formula & case & functional & remark & upper bound on log10(k∞/s⁻¹) at 200 °C & upper bound on log10(k∞/s⁻¹) at 300 °C & upper bound on log10(k∞/s⁻¹) at 400 °C \\
\hline
the gas-phase reaction ZnMe(NMe2) → Zn(NMe2) + Me & - & a collision-limit estimate on ωB97M(2)//PBE0-D3(BJ) & not checked against measurements & -17.7 & -11.4 & -7.0 \\
the gas-phase reaction IrCl2 → IrCl + Cl & - & a collision-limit estimate on CCSD(T)//PBE0-D3(BJ) & not checked against measurements; spin-orbit coupling is treated only roughly & -26.2 & -18.7 & -13.4 \\
gas-phase reaction Ta(NMe2)3 → Ta(NMe2)2 + NMe2 & - & a collision-limit estimate on r²SCAN-D4//PBE0-D3(BJ) & not checked against measurements & -17.9 & -11.4 & -6.8 \\
the gas-phase reaction Se(SiH3)Cl → SeCl + SiH3 & - & a collision-limit estimate on r²SCAN-D4//PBE0-D3(BJ) & not checked against measurements & -13.6 & -8.2 & -4.5 \\
gas-phase reaction [GaCl2(OtBu)]2 → 2 GaCl2(OtBu) & - & a collision-limit estimate on r²SCAN-D4//PBE0-D3(BJ) & not checked against measurements & -5.7 & -1.0 & 2.2 \\
gas-phase reaction AlI2 → AlI + I & - & a collision-limit estimate on ωB97M-V//PBE0-D3(BJ) & not checked against measurements & -0.1 & 2.6 & 4.4 \\
gas-phase reaction HfF4(py) → HfF4 + pyridine & py: pyridine & a collision-limit estimate on PBE0-D3(BJ) & not checked against measurements & 6.2 & 8.2 & 9.6 \\
gas-phase reaction Fe(CO)4(PH3) → Fe(CO)3(PH3) + CO & - & a collision-limit estimate on CCSD(T)//PBE0-D3(BJ) & not checked against measurements; a ground state's spin is unsure; the program warned about an electronic state; a large T1 diagnostic & 0.7 & 4.0 & 6.4 \\